Simulation summary

Compound & Space group & System & Method & Result \\
\hline
hexagonal BeZn$_2$STe$_2$ & P6$_3$mc, hexagonal & +3% (11$\bar{2}$0) biaxial strain & DFT-HSE06 & lattice constant a 4.127 angstrom; lattice parameter c 20.59 angstrom; crystallographic density D$_x$ 4.783 g cm⁻³; mean distance to the closest neighbouring atom 2.403 angstrom; minimum distance from Te to its nearest neighbors 2.499 angstrom; longest Te bond length in the first coordination shell 2.713 angstrom \\
trigonal InGeSb & P3m1, trigonal & - & DFT-r2SCAN & lattice constant a 4.085 angstrom; lattice parameter c 5.400 angstrom; crystallographic density D$_x$ 6.579 g cm⁻³; mean distance to the closest neighbouring atom 2.842 angstrom; average distance d$_{avg}$ from Ge to the 6 nearest atoms 2.876 angstrom \\